{"formula": "LiB", "sg": "P63/mmc", "xc": "optB88-vdW", "D(E) averaged from about 0.2 eV below to about 0.2 eV above EF [states/eV per atom]": 0.151, "mean magnitude of the group velocity on the Fermi surface [10⁵ m/s]": 5.735}
{"formula": "CdS", "sg": "P63mc", "case": "input structure in space group P63mc", "xc": "revPBE+D3(BJ)", "remark": "doubtful: it includes the strain energy of another functional's geometry", "formation enthalpy [eV per atom]": -0.68, "expt.": "CdS (greenockite, P63mc): formation enthalpy -161.9 kJ/mol (298.15 K)"}
{"formula": "SnSiO4", "sg": "Pnc2", "xc": "GW (G0W0 from PBE)", "calculated VBM–CBM gap [eV]": 4.50}
{"formula": "PdPt3", "sg": "Pm-3m", "xc": "DFT (PBE)", "unit-cell parameter a [Å]": 3.957, "calculated density [g/cm³]": 18.53, "average nearest-neighbor distance [Å]": 2.798, "shortest Pt nearest-neighbour distance [Å]": 2.798, "longest Pt–X distance (X = first-shell neighbor) [Å]": 2.798}